DFT results

When an O atom (bonded to 1 In, 1 Ga and 2 Zn; to 1 In, 2 Ga and 1 Zn without the defect; 3.52 Å from the defect) at an O vacancy holding two H (charge +2; as one H on metal and a hydroxyl; the missing O was bonded to 2 In and 1 Zn; nearest metals In at 2.0 Å, In at 2.3 Å, Zn at 2.7 Å, Ga at 3.4 Å and Ga at 3.6 Å) in a-InGaZnO4 is calculated with DFT-r2SCAN (remark: not checked against measurements; a learned potential made the glass; the structure isn't a minimum in HSE06; without the cell's charged background, about 0.2 eV higher per unit of positive charge; with the core hole its sign may differ), the initial-state oxygen 1s core-electron binding energy minus its mean value in the film without defects is -0.34 eV and the ΔEB(O 1s, initial state) with respect to the same site in the defect-free cell is -0.09 eV.
When an O atom (bonded to 1 Ga and 3 Zn; 2.98 Å from the defect) at interstitial H (charge -1; as H on metal; nearest metals Zn at 1.7 Å, In at 2.0 Å, Zn at 2.4 Å, Ga at 3.2 Å and In at 3.2 Å) in amorphous phase of In-Ga-Zn-O with 4:2:3 cation stoichiometry is calculated with DFT-r2SCAN (remark: not checked against measurements; a learned potential made the glass; usually not the lowest form at this charge; without the cell's charged background, about 0.2 eV higher per unit of positive charge; with the core hole its sign may differ), the initial-state oxygen 1s core-electron binding energy minus its mean value in the film without defects is 0.00 eV and the ΔEB(O 1s, initial state) with respect to the same site in the defect-free cell is -0.13 eV.
When an O atom (bonded to 4 Zn; 3.31 Å from the defect) at interstitial H (charge +1; as a hydroxyl; nearest metals Zn at 2.4 Å, Zn at 2.5 Å, Zn at 2.6 Å, Zn at 2.6 Å and Zn at 2.7 Å) in a-InZnO (In:Zn = 1:5) is calculated with DFT-r2SCAN (remark: not checked against measurements; a learned potential made the glass; includes a lasting rearrangement of the glass; without the cell's charged background, about 0.2 eV higher per unit of positive charge; with the core hole its sign may differ), the initial-state oxygen 1s core-electron binding energy minus its mean value in the film without defects is -0.49 eV and the ΔEB(O 1s, initial state) with respect to the same site in the defect-free cell is -0.17 eV.
We ran DFT-r2SCAN on an O atom (bonded to 1 In and 3 Zn; 2.64 Å from the defect) at interstitial H (charge -1; as H on metal; nearest metals Ga at 1.6 Å, In at 2.2 Å, Zn at 3.2 Å, Zn at 3.3 Å and Zn at 3.3 Å) in amorphous phase of In-Ga-Zn-O with 3:1:2 cation stoichiometry (remark: not checked against measurements; a learned potential made the glass; usually not the lowest form at this charge; without the cell's charged background, about 0.2 eV higher per unit of positive charge; with the core hole its sign may differ) and found that its initial-state oxygen 1s core-electron binding energy minus its mean value in the film without defects is 0.40 eV and its ΔEB(O 1s, initial state) with respect to the same site in the defect-free cell is 0.05 eV.
When an O atom (bonded to 3 In and 1 Ga; 3.35 Å from the defect) at interstitial H (charge +1; as a hydroxyl; nearest metals In at 2.5 Å, In at 2.8 Å, In at 2.9 Å, In at 3.1 Å and In at 3.1 Å) in amorphous phase of In-Ga-Zn-O with 3:1:1 cation stoichiometry is calculated with DFT-r2SCAN (remark: not checked against measurements; a learned potential made the glass; without the cell's charged background, about 0.2 eV higher per unit of positive charge; with the core hole its sign may differ), the initial-state oxygen 1s core-electron binding energy minus its mean value in the film without defects is 0.50 eV and the ΔEB(O 1s, initial state) with respect to the same site in the defect-free cell is 0.20 eV.
We ran DFT-r2SCAN on an O atom (bonded to 1 In and 3 Zn; 2.77 Å from the defect) at an O vacancy (charge +2; the missing O was bonded to 1 In and 3 Zn; nearest metals Zn at 2.0 Å, Zn at 2.2 Å, Zn at 2.5 Å, In at 2.6 Å and Zn at 3.4 Å) in a-InZnO (In:Zn = 1:1) (remark: not checked against measurements; a learned potential made the glass; without the cell's charged background, about 0.2 eV higher per unit of positive charge; with the core hole its sign may differ) and found that its initial-state oxygen 1s core-electron binding energy minus its mean value in the film without defects is 0.12 eV and its ΔEB(O 1s, initial state) with respect to the same site in the defect-free cell is 0.28 eV.
When an O atom (bonded to 1 In, 1 Ga and 1 Zn; 3.42 Å from the defect) at interstitial H (charge -1; as a hydroxyl; nearest metals Ga at 2.6 Å, In at 2.6 Å, Ga at 2.6 Å, In at 2.7 Å and Ga at 3.1 Å) in amorphous phase of In-Ga-Zn-O with 2:2:1 cation stoichiometry is calculated with DFT-r2SCAN (remark: not checked against measurements; a learned potential made the glass; it may ionize in a larger cell; metals trap two of the electrons, and in HSE06 such forms are almost never as stable as charge +1; without the cell's charged background, about 0.2 eV higher per unit of positive charge; with the core hole its sign may differ), the initial-state oxygen 1s core-electron binding energy minus its mean value in the film without defects is 0.25 eV and the ΔEB(O 1s, initial state) with respect to the same site in the defect-free cell is 0.17 eV.
We ran DFT-r2SCAN on an O atom (bonded to 4 Zn; 2.76 Å from the defect) at an O vacancy holding two H (charge 0; as two H on metals; the missing O was bonded to 1 In and 3 Zn; nearest metals Zn at 1.9 Å, Zn at 2.1 Å, Zn at 2.2 Å, In at 2.3 Å and Zn at 3.0 Å) in a-InZnO (In:Zn = 1:3) (remark: not checked against measurements; a learned potential made the glass; with the core hole its sign may differ) and found that its initial-state oxygen 1s core-electron binding energy minus its mean value in the film without defects is -0.45 eV and its ΔEB(O 1s, initial state) with respect to the same site in the defect-free cell is -0.09 eV.
We ran DFT-r2SCAN on an O atom (bonded to 1 In and 2 Ga; 2.72 Å from the defect) at an O vacancy holding one H (charge -1; as H on metal; the missing O was bonded to 3 In; nearest metals In at 1.7 Å, In at 1.9 Å, In at 2.4 Å, Ga at 3.4 Å and In at 3.4 Å) in amorphous In-Ga oxide (In:Ga = 1:1) (remark: not checked against measurements; a learned potential made the glass; metals trap two of the electrons, and in HSE06 such forms are almost never as stable as charge +1; without the cell's charged background, about 0.2 eV higher per unit of positive charge; with the core hole its sign may differ) and found that its initial-state oxygen 1s core-electron binding energy minus its mean value in the film without defects is -0.13 eV and its ΔEB(O 1s, initial state) with respect to the same site in the defect-free cell is -0.14 eV.
When an O atom (bonded to 3 Ga and 1 Zn; 2.94 Å from the defect) at an O vacancy holding one H (charge +1; as H on metal; the missing O was bonded to 2 Ga and 2 Zn; nearest metals Ga at 1.8 Å, Zn at 2.1 Å, Ga at 2.4 Å, Zn at 2.6 Å and Ga at 3.4 Å) in a-GaZnO (Ga:Zn = 2:1) is calculated with DFT-r2SCAN (remark: not checked against measurements; a learned potential made the glass; without the cell's charged background, about 0.2 eV higher per unit of positive charge; with the core hole its sign may differ), the initial-state oxygen 1s core-electron binding energy minus its mean value in the film without defects is 0.00 eV and the ΔEB(O 1s, initial state) with respect to the same site in the defect-free cell is -0.07 eV.
When an O atom (bonded to 2 Ga and 1 Zn; to 1 In and 2 Ga without the defect; 2.65 Å from the defect) at interstitial H (charge -1; as H on metal; nearest metals Ga at 1.7 Å, Ga at 1.8 Å, In at 2.7 Å, Zn at 3.0 Å and Ga at 3.3 Å) in amorphous phase of In-Ga-Zn-O with 2:1:2 cation stoichiometry is calculated with DFT-r2SCAN (remark: not checked against measurements; a learned potential made the glass; usually not the lowest form at this charge; without the cell's charged background, about 0.2 eV higher per unit of positive charge; with the core hole its sign may differ), the initial-state oxygen 1s core-electron binding energy minus its mean value in the film without defects is -0.27 eV and the ΔEB(O 1s, initial state) with respect to the same site in the defect-free cell is -0.28 eV.
When an O atom (bonded to 2 Ga and 1 Zn; 2.95 Å from the defect) at an O vacancy holding one H (charge -1; as H on metal; the missing O was bonded to 1 In, 1 Ga and 1 Zn; nearest metals Zn at 1.8 Å, In at 2.3 Å, Ga at 2.8 Å, Zn at 3.2 Å and Ga at 3.5 Å) in amorphous phase of In-Ga-Zn-O with 1:3:2 cation stoichiometry is calculated with DFT-r2SCAN (remark: not checked against measurements; a learned potential made the glass; metals trap two of the electrons, and in HSE06 such forms are almost never as stable as charge +1; includes a lasting rearrangement of the glass; without the cell's charged background, about 0.2 eV higher per unit of positive charge; with the core hole its sign may differ), the initial-state oxygen 1s core-electron binding energy minus its mean value in the film without defects is 0.32 eV and the ΔEB(O 1s, initial state) with respect to the same site in the defect-free cell is -0.25 eV.
We ran DFT-r2SCAN on an O atom (neighbours Ga at 1.81 Å (which has 4 O), Zn at 1.97 Å (4 O), Zn at 2.00 Å (4 O); 2.54 Å from the defect) at interstitial H (charge -1; as H on metal; nearest metals Ga at 1.5 Å, Zn at 2.2 Å, Zn at 2.3 Å, Zn at 2.9 Å and Zn at 3.4 Å) in a-GaZnO (Ga:Zn = 1:2) (remark: not checked against measurements; a learned potential made the glass; usually not the lowest form at this charge; without the cell's charged background, about 0.2 eV higher per unit of positive charge; with the core hole its sign may differ) and found that its initial-state oxygen 1s core-electron binding energy minus its mean value in the film without defects is -0.22 eV and its ΔEB(O 1s, initial state) with respect to the same site in the defect-free cell is -1.09 eV.
When an O atom (bonded to 1 In, 1 Ga and 1 Zn; 3.99 Å from the defect) at interstitial H (charge +1; as a hydroxyl; nearest metals Zn at 2.6 Å, In at 2.6 Å, In at 2.6 Å, Zn at 3.0 Å and Ga at 3.0 Å) in amorphous phase of In-Ga-Zn-O with 2:1:1 cation stoichiometry is calculated with DFT-r2SCAN (remark: not checked against measurements; a learned potential made the glass; without the cell's charged background, about 0.2 eV higher per unit of positive charge; with the core hole its sign may differ), the initial-state oxygen 1s core-electron binding energy minus its mean value in the film without defects is -0.27 eV and the ΔEB(O 1s, initial state) with respect to the same site in the defect-free cell is 0.01 eV.
We ran DFT-r2SCAN on an O atom (bonded to 1 In and 2 Ga; 3.12 Å from the defect) at interstitial H (charge +1; as a hydroxyl; nearest metals Ga at 2.5 Å, In at 2.5 Å, In at 2.5 Å, Zn at 2.7 Å and In at 3.3 Å) in amorphous phase of In-Ga-Zn-O with 4:1:1 cation stoichiometry (remark: not checked against measurements; a learned potential made the glass; without the cell's charged background, about 0.2 eV higher per unit of positive charge; with the core hole its sign may differ) and found that its initial-state oxygen 1s core-electron binding energy minus its mean value in the film without defects is -0.29 eV and its ΔEB(O 1s, initial state) with respect to the same site in the defect-free cell is 0.04 eV.
We ran DFT-r2SCAN on an O atom (bonded to 3 In and 1 Zn; 3.44 Å from the defect) at interstitial H (charge +1; as a hydroxyl; nearest metals Zn at 2.2 Å, In at 2.6 Å, In at 2.7 Å, In at 2.8 Å and In at 2.9 Å) in amorphous phase of In-Ga-Zn-O with 10:1:1 cation stoichiometry (remark: not checked against measurements; a learned potential made the glass; without the cell's charged background, about 0.2 eV higher per unit of positive charge; with the core hole its sign may differ) and found that its initial-state oxygen 1s core-electron binding energy minus its mean value in the film without defects is 0.08 eV and its ΔEB(O 1s, initial state) with respect to the same site in the defect-free cell is 0.22 eV.